orthorhombic strontium bismuth tantalum oxide (space group Cmc21), Er_Bi center by r2SCAN with HSE06 band edges (remark: the carriers may be the host's own; a charge may not be stable; the host's gap is unsure; the carriers probably lie mostly on the host's atoms; 4f levels left out) → charge-state transition level (4+/0) referenced to the VBM 0.83 eV, charge-state transition level (4+/0) under the CBM 2.94 eV
rhombohedral BaTiO3 (space group R3m), Pt on Ba's site by r2SCAN with HSE06 band edges (remark: spin-orbit coupling matters here, and is left out; less sure for a partly filled d or f shell; a charge may not be stable; the host's gap is unsure) → charge-state transition level (2+/+) referenced to the VBM 1.57 eV, charge-state transition level (2+/+) under the CBM 2.39 eV, charge-state transition level (+/0) referenced to the VBM 1.74 eV, charge-state transition level (+/0) under the CBM 2.21 eV
monoclinic hafnium(IV) oxide, Sr_Hf-Ta_Hf pair, minimum-energy configuration at every charge state by DFT (r2SCAN) (remark: its two charges lie on unlike sites or axes; not checked against measurements) → charge-state transition level (0/-) referenced to the VBM 0.29 eV, pressure coefficient of ε(0/-1) − E_V 2 meV/GPa, rate of change with pressure of E_C − E_T for the (0/-1) level 4 meV/GPa
ordered Hf0.5Zr0.5O2 (space group Pc), V_O-V_Zr pair, O site, 2 Hf + 1 Zr neighbours at a mean 2.11 Å, net moment 0 μB at charge +2 and 1 μB at charge +1, metastable form at charge +2 by hybrid DFT (HSE06) (remark: a lower electronic state was found; one charge would lose its carrier to a band; the host itself traps this carrier about as well) → charge-state transition level (2+/+) referenced to the VBM -0.11 eV, charge-state transition level (2+/+) under the CBM 5.72 eV
interstitial O in amorphous Ga-Zn oxide (Ga:Zn = 1:2), mean over sites by hybrid DFT (HSE06) (remark: a learned potential made the glass; not checked against measurements, and a related check on crystals missed) → charge-state transition level (0/2-) referenced to the VBM 1.42 eV
B1 lead monoselenide, F_Se center by HSE06 + a hydrogenic model with r2SCAN's band mass (remark: spin-orbit coupling matters here, and is left out; this method missed its lab check) → charge-state transition level (+/0) referenced to the VBM 0.72 eV, charge-state transition level (+/0) under the CBM 0.00 eV
ZrSiO4 (space group I41/amd), vanadium (V, which isn't a vacancy) on Zr's site by G0W0@r2SCAN + r2SCAN relaxation energies (remark: less sure for a partly filled d or f shell; the host's gap may be too narrow; not converged with the cell's size; not checked against measurements) → charge-state transition level (+/0) referenced to the VBM 1.91 eV
anosovite-type tritantalum pentanitride, K_Ta center, 8f site, 6-fold N coordination, ⟨d⟩ = 2.09 Å by G0W0@r2SCAN + r2SCAN relaxation energies (remark: a charge may not be stable; not converged with the cell's size; not checked against measurements) → charge-state transition level (4+/3+) referenced to the VBM 0.17 eV, charge-state transition level (3+/2+) referenced to the VBM 0.08 eV
ordered Ga0.5Al0.5Sb (space group P-4m2), Cd_Ga center, chemically ordered alloy by hybrid DFT (HSE06) (remark: spin-orbit coupling matters here, and is left out; may be too deep; not checked against measurements) → charge-state transition level (0/-) referenced to the VBM 0.16 eV, charge-state transition level (0/-) under the CBM 0.93 eV
BN (boron nitride) (space group F-43m), Mg_B-V_N pair, minimum-energy configuration at every charge state by DFT (r2SCAN) (remark: not checked against measurements) → charge-state transition level (+/0) referenced to the VBM 0.52 eV, pressure coefficient of ε(+1/0) − E_V -11 meV/GPa, rate of change with pressure of E_C − E_T for the (+1/0) level 15 meV/GPa
alpha-quartz silicon(IV) oxide, Pt_i center by r2SCAN with HSE06 band edges (remark: a lower state may be missing; spin-orbit coupling matters here, and is left out; less sure for a partly filled d or f shell; an unsure finite-size correction; the host's gap may be too narrow) → charge-state transition level (2+/+) referenced to the VBM 1.87 eV
rhombohedral lanthanum aluminium oxide, Mg_Al center, overall spin moment 2 μB when the defect charge is +1, 1 μB when it is 0 by hybrid DFT (HSE06) → charge-state transition level (+/0) referenced to the VBM 0.21 eV, charge-state transition level (+/0) under the CBM 5.25 eV